Calculated properties

excess Ni atom in non-crystalline InGaZnO4, EF at midgap
functional: HSE06 on r2SCAN geometries
remark: not checked against measurements; a learned potential made the glass
q of the most stable charge state: 2 e

excess Ni atom in non-crystalline La2Si2O7, EF at midgap
functional: PBEsol on r2SCAN geometries
remark: not checked against measurements; a learned potential made the glass
q of the most stable charge state: 1 e

excess Al atom in non-crystalline HfAl2O5, EF at midgap
functional: HSE06 on r2SCAN geometries
remark: not checked against measurements; a learned potential made the glass
q of the most stable charge state: 3 e

gallium(III) arsenide (space group F-43m, cubic), substitutional Si on the Ga site at the Ga core of the undissociated 60° dislocation, Burgers vector 1/2⟨110⟩, line along ⟨110⟩, glide plane (111), core structure: glide set, with a 5/7 ring and a single period, one defect per 16.0 Å of line
functional: HSE06 on r2SCAN geometries
remark: not checked against measurements
most stable charge state at the dislocation core with the Fermi level at mid-gap: -1 e
most stable charge state in the bulk with the Fermi level at mid-gap: 1 e

excess Mo atom in non-crystalline SrTiO3, EF at midgap
functional: HSE06 on r2SCAN geometries
remark: not checked against measurements; a learned potential made the glass
q of the most stable charge state: 4 e

excess Ag atom in non-crystalline Si2N2O, EF at midgap
functional: HSE06 on r2SCAN geometries
remark: not checked against measurements; a learned potential made the glass; the guest binds to a flaw of the glass in some cells
q of the most stable charge state: 1 e

silicon carbide (space group P63mc, hexagonal), Na interstitial at a threading edge dislocation, 4H, Burgers vector b = 1/3⟨11-20⟩, dislocation line ∥ [0001], (1-100) glide plane, most stable core found, one defect every 10.1 Å along the dislocation
functional: HSE06 on r2SCAN geometries
remark: not checked against measurements
most stable charge state at the dislocation core with the Fermi level at mid-gap: -1 e
most stable charge state in the bulk with the Fermi level at mid-gap: 1 e
ε(+1/0) − E_VBM,bulk at the core: 1.32 eV
ε(0/-1) − E_VBM,bulk at the core: 1.40 eV

one additional Mg atom in an amorphous borosilicate network with four B atoms per 15 Si atoms, EF at midgap
functional: DD-PBE0 on r2SCAN geometries
remark: not checked against measurements; the glass is a bond-switching model
q of the most stable charge state: 2 e

excess Y atom in non-crystalline Ta2O5, EF at midgap
functional: r2SCAN+rVV10 on r2SCAN geometries
remark: not checked against measurements; a learned potential made the glass
q of the most stable charge state: 3 e

interstitial La atom in porous organosilicate glass (SiCOH) with two methyls per three Si atoms, EF at midgap
functional: DD-PBE0 on r2SCAN geometries
remark: not checked against measurements; the glass is a bond-switching model; a higher charge may be more stable
q of the most stable charge state: 1 e

excess Ni atom in non-crystalline AlN, EF at midgap
functional: HSE06 on r2SCAN geometries
remark: not checked against measurements; a learned potential made the glass
q of the most stable charge state: 1 e